[r²SCAN+rVV10] InMe3 adsorbed on AlN(10-10), with one F on each top Al and one H on each top N, molecular adsorption, coverage 1.08 nm⁻²: surface distortion energy = 0.04 eV, energy cost of distorting the adsorbate from its free geometry to its adsorbed geometry = 0.05 eV, interaction energy of the deformed adsorbate and surface = -0.89 eV, ΔEc,nl on adsorption (nonlocal dispersion term) = -0.36 eV
[LC-ωPBE-D3(BJ)/SMD//B3LYP-D4] the aqueous cleavage of the Ge-Ge bond of GeH(GeH3)2-GeH3 (a cluster model of germanium) by F⁻ with NH4⁺, 3 further explicit waters, etchant at 1 mol/L, its parts already together, direct path with no adduct (remark: this method missed its lab check): free energy of the pre-reaction complex with respect to the isolated reactants at 25 °C = 21.0 kJ mol⁻¹, ΔG(INT) relative to isolated reactants (bond cleaved, new group on central atom, T = 25 °C) = 166.6 kJ mol⁻¹, Gibbs free energy of TS2 (Ge–O bond formation with H transfer) relative to the separated reactants at 25 °C = 170.7 kJ mol⁻¹, ΔGPC relative to isolated reactants (T = 25 °C) = 76.3 kJ mol⁻¹
[RPBE//rev-vdW-DF2] splitting of CCHCHCC* into CHCHC* + C2* on the mixed silicon/titanium-terminated Ti5Si3(0001) surface (remark: not checked against measurements; the program warned about an electronic state; an adsorbed atom has sunk below the surface): reaction energy with each species adsorbed separately = -1.91 eV
[ωB97M-V//r²SCAN+rVV10] fluorinated m-HfO2(-111) with 18.3 F/nm², reaction Hf(OiPr)* + 3 F* → Hf vacancy + HfF3(OiPr)(g) at a top Hf atom (originally bonded to 6 F; already out on the surface, 6.3 Å from its lattice site), reconstructed surface, 1.31 nm² cell (remark: not checked against measurements; a state may be metastable; the surface has many rebuilt forms, and lower ones may exist; the surface is metastable, as it has a lower form): E_des of the etch product = 2.67 eV
[HISS] N on O's site near the interface of Al2O3 on GaN(0001), 1.1 Å into the amorphous Al2O3 from interface 2, the N face, (000-1), of GaN against Al2O3, at a site bonded to 3 Al (remark: one site in one model; the same calculation in HSE06 missed its lab check): ε(+1/0) − E_VBM, GaN = 0.85 eV, ε(0/-1) − E_VBM, GaN = 2.33 eV
[DFT-r2SCAN] an N vacancy near the interface of pseudomorphic Al0.25Ga0.75N on GaN(0001), 1.6 Å into the GaN from interface 1, the Ga face, (0001), of GaN against Al0.25Ga0.75N, total charge +1, reaction: the N vacancy + H2 → 2 H on its cations (remark: one path at one site in one model; only H's modes are counted; not checked against measurements): zero-point energy of the transition state minus that of the reactant state, with hydrogen = -0.093 eV, ΔZPE of the forward barrier for D = -0.066 eV, zero-point contribution to the barrier of the back reaction with hydrogen = -0.029 eV, zero-point energy correction to the reverse barrier for deuterium = -0.021 eV, zero-point vibrational energy (ZPVE) correction to the energy of reaction, with H = -0.064 eV, ΔE_ZPE (reaction, D) = -0.045 eV
[ωB97X-D3(BJ)] product complex of the gas-phase reaction Ru(cyclo[CHCHCHCHN])(EtCp) + Si(O)(OSiH3)3 → Ru(cyclo[C(CHCH3)CHCHCHCH])(cyclo[CHCHCHCHN]) + Si(OH)(OSiH3)3, doublet; second reactant: a molecular model of a non-bridging oxygen, which is an Si-O radical; surface modeled: silica: relative entropy at 298 K and 1 bar (vs. separated reactants) = -213.3 J/(mol K), Hirshfeld fragment charge (first reactant) = 0.29 e, net unpaired spin population on the atoms from the first reactant = 0.99
[r²SCAN ΔSCF on r²SCAN+rVV10 geometries] bare Cu(111), Sn atom (bonded to 4 F) of intact adsorbed SnF4, coverage 1.14 per nm² (remark: its lab check passed, but had no case like this; partly dissociated, with a bond stretched by over 18%; its calibration, in a metal, may not carry over): Sn 3d5/2 binding energy (referenced to the Fermi level, calibrated to one measured line) = 486.74 eV
[LAK on r²SCAN geometries] amorphous In-Ga-O with In:Ga = 2:1, Ga atom (bonded to 5 O; 2.93 Å from the defect) at interstitial H (charge -1; as H on metal; nearest metals In at 1.8 Å, Ga at 2.5 Å, Ga at 2.8 Å, Ga at 2.9 Å and Ga at 3.0 Å) (remark: such values missed their lab check; a learned potential made the glass; usually not the lowest form at this charge; includes a lasting rearrangement of the glass): ⁷¹Ga quadrupolar coupling constant C_Q = 24.2 MHz
[harmonic transition-state theory on rev-vdW-DF2] reaction Co(acac)3* → Co(CH3C(O)CHC(CH2)O)(acac)2* + H* on Si-terminated CoSi2(111) precovered with 6.1 Co per nm², 1.49 nm² cell, acac: acetylacetonate (remark: this method missed its lab check on clean surfaces' barriers; the barrier may be too high, as the path starts above the reactants' lowest state; may be too fast, as any rise to the separated fragments isn't counted): log10 k_fwd (s⁻¹) at 200 °C = 7.4, log10 k_fwd (s⁻¹) at 300 °C = 8.4, log10 k_fwd (s⁻¹) at 400 °C = 9.0, common logarithm of the reaction probability per molecule striking the surface from the gas at 300 °C = 0.0
[HSEsol] fluorite CaF2, F self-interstitial complexed with the F self-interstitial, most stable geometry for each charge state (remark: the spin is unsure; not checked against measurements): relaxation volume in charge state +1 with the Fermi level at the valence band maximum = 18.8 Å³, defect relaxation volume in charge state +1 at EF = E_CBM = 29.9 Å³
[LAK on r²SCAN geometries] amorphous In-Ga-Zn oxide (In:Ga:Zn = 1:2:1), O atom (bonded to 2 In, 1 Ga and 1 Zn; to 2 In and 1 Ga without the defect; 3.29 Å from the defect) at interstitial H (charge -1; as a hydroxyl; nearest metals Ga at 2.3 Å, Ga at 2.4 Å, In at 2.5 Å, Ga at 2.6 Å and In at 2.9 Å) (remark: such values missed their lab check; a learned potential made the glass; metals trap two of the electrons, and in HSE06 such forms are almost never as stable as charge +1; includes a lasting rearrangement of the glass): NQCC C_Q for ¹⁷O = -3.23 MHz